Simulation summary

| crystal | symmetry | system | method | remark | result | experimental value |
|---|---|---|---|---|---|---|
| Ba₄Hf₂ZrTiS₁₂ | I4mm, #107 | - | r2SCAN | - | ΔEf -2.1 eV/atom | - |
| Hf₄Te₃SeH₄I₄ | R3m, #160 | - | r²SCAN+D3(BJ) | - | ΔEf -1.0 eV/atom | - |
| Mg₂NdSi₂ | P4/mmm, #123 | - | PBEsol | - | a-axis lattice constant 4.202 angstrom; unit-cell edge length c 5.789 angstrom; ρ_calc 4.045 g/cm³; avg. NN distance rNN 2.643 angstrom; average bond length from Nd to its 16 closest atoms 3.380 angstrom | - |
| Sr₂OTe (110) | Cmcm, #63 | 16.2 Å thick layer | r²SCAN+D3(BJ)-ATM | - | calculated minimum vertical band gap 2.205 eV | - |
| Fr₈Hg₂AsP₃ | Pm, #6 | - | HSE06 | - | mean nearest-neighbour distance of P 2.400 angstrom; mean nearest-neighbour distance of As 2.501 angstrom | - |
| Pt₃Ni₄ (010) | Immm, #71 | 7.1 Å thick layer | WC | - | net spin moment 0.6 μ_B/atom | - |
| FeAs₄ (110) | C2/m, #12 | 10.5 Å thick layer | r²SCAN+rVV10 | doubtful: it includes the strain energy of another functional's geometry | surface energy γ 1.6 J/m^2 | - |
| Rh₄InSn₆ (001) | I4̄2m, #121 | 9.7 Å thick layer | HSE06 | - | E_vac − EF 4.7 eV | - |
| MnAs₂F₁₂ | P1̄, #2 | - | LDA+U | - | volume per atom 11 Å³ per atom | - |
| Ca₂MnI₆ | R3̄, #148 | - | r²SCAN+rVV10 | - | net spin moment 0.6 μ_B/atom | - |
| Cs₃MnH₅ | I4/mcm, #140 | Rb_Cs (8-fold site), 1 out of 12 | PET-OMat-S+D3(BJ) (machine-learned potential) | - | substitution energy E_sub 0.1 eV | - |
| RbGeVCl6 | P312 | (11-20) surface, 6.5 Å film | PBEsol | - | net spin moment 0.2 μ_B/atom | - |
| CrTiCN (110) | P4mm, #99 | 10.4 Å thick layer | PBEsol | doubtful | net spin moment 0.2 μ_B/atom | - |
| ScHf3C2S2 | P3m1 | - | MACE-MPA-0 (machine-learned potential) | - | volume per atom 15 Å³ per atom | - |
| Ag₂HgSI₂ (100) | Cmc2₁, #36 | 6.8 Å thick layer | HSE06 | - | surface energy γ 0.1 J/m^2 | - |
| PtAgCu₅Al | R3m, #160 | Li_Ag, 1 out of 4 | r²SCAN+SOC | doubtful: it includes the strain energy of another functional's geometry | substitution energy E_sub -0.8 eV | - |
| CdZn₅SeTe₅ | P3m1, #156 | P_Se, 1 out of 4 | HSE06 | doubtful: it includes the strain energy of another functional's geometry | substitution energy E_sub 2.3 eV | - |
| MnCoPt₂Ni₂ | P2/m, #10 | - | LDA | - | mean density of states in a window of roughly ±0.2 eV centred on EF 1.312 states/eV per atom; spin polarisation of the electronic states near the Fermi level -5.39 %; largest local magnetic moment (spin contribution) 3.347 μ_B | - |
| Hf₃Ir₅ | Pbam, #55 | - | HSE06 | - | calculated band gap Eg 0.0 eV | - |
| TiCrN₂ | P3̄m1, #164 | Co_Cr (site 2 of 2), 1 out of 12 | r2SCAN | not the ground state | substitution energy E_sub 1.6 eV | - |
| Si₃C (112̄0) | P6̄m2, #187 | 6.8 Å thick layer | Tersoff (force field) | - | surface energy γ 1.2 J/m^2 | - |
| Cu₂ZrF₈ (101) | I422, #97 | 9.4 Å thick layer | SevenNet-l3i5 (machine-learned potential) | - | surface energy γ 0.4 J/m^2 | - |
| Cd3HgS4 | Amm2 | - | Stillinger-Weber (force field) | - | volume per atom 25 Å³ per atom | - |
| Ta₇Mo | P1̄, #2 | Hf_Ta (next to 4 Mo and 4 Ta), 1 out of 28 | vdW-DF3-opt2 | doubtful: it includes the strain energy of another functional's geometry | substitution energy E_sub 0.3 eV | - |
| TiAl₂ | I4₁/amd, #141 | - | BEEF-vdW | - | mean density of states in a window of roughly ±0.4 eV centred on EF 0.462 states/eV per atom | - |
| Zr5In | Cmmm | - | PBEsol | - | K0 102 GPa | - |
| Ta4NiP | P4/mcc | (101) surface, 3.8 Å film | MACE-MPA-0 (machine-learned potential) | - | surface energy γ 2.3 J/m^2 | - |
| Sc₂ZrNiAu₂Al₃ (010) | Amm2, #38 | 12.5 Å thick layer | PET-OMat-S (machine-learned potential) | - | surface energy γ 1.4 J/m^2 | - |
| Au₆Cu₃Ga₂ (100) | P1̄, #2 | 4.6 Å thick layer | HSE06 | doubtful: it includes the strain energy of another functional's geometry | surface energy γ 1.0 J/m^2 | - |
| SrMg5Pd2 | Immm | (010) surface, 12.2 Å film | mBEEF | doubtful: it includes the strain energy of another functional's geometry | surface energy γ 0.8 J/m^2 | - |
| CoPS (100) | Pmn2₁, #31 | 13.4 Å thick layer | PBEsol | - | calculated band gap Eg 0.0 eV | bulk CoPS (pyrite-type derivative, tetragonal): band gap = 0.4 eV (298 K) |
| MnPtSe₂S₂ | P2/m, #10 | - | SCAN+rVV10 | not the ground state | net spin moment 0.5 μ_B/atom | - |